Simulation summary

| Formula | Symmetry | System | Functional | Result |
|---|---|---|---|---|
| AlB₃O₃N(BO₃) | P-6, hexagonal | - | DFT-r2SCAN | formation energy per atom -2.34 eV atom⁻¹ |
| AgAuHgP2 | Cmcm | start: r²SCAN | G0W0@r2SCAN | minimum direct band gap E_g (G0W0 on r2SCAN) 0.37 eV; offset of the smallest direct gap above the band gap in G0W0 starting from r2SCAN 0.00 eV |
| TeSe₃O₈ | Pm, monoclinic | - | DFT-r2SCAN | formation energy per atom -0.78 eV atom⁻¹ |
| FeNiSi | P-62m, hexagonal | - | DFT-r2SCAN | calculated density 6.84 g/cc; cohesive energy of the solid 5.01 eV atom⁻¹; N(E_F) 0.306 per eV per atom |